Calculated properties

DFT (r2SCAN) gives BiCa4ISSe (I-4m2) a ΔHf of -1.79 eV per atom.

HSE12s predicts that CrNb6 (C2/m) (uniaxially strained by +0.5% along [100]) has a volume per atom of 17.0 Å³ per atom.

DFT (PBEsol) predicts that GeSSnTe (Pm) ((100)-plane biaxial strain: -1%) has a lattice constant a of 4.590 angstrom, a length of lattice vector b of 4.025 angstrom, a lattice constant c of 5.789 angstrom, a density of 5.452 g/cm³, a mean nearest-neighbour (NN) spacing of 2.673 angstrom and a distance from tin to the closest atom in its first coordination shell of 2.729 angstrom.

r2SCAN+rVV10 predicts that CdI2-type platinum dioxide has a ΔHf of -0.61 eV per atom. In the lab, PtO2 (phase not stated) shows a formation enthalpy of -134 kJ/mol (298 K).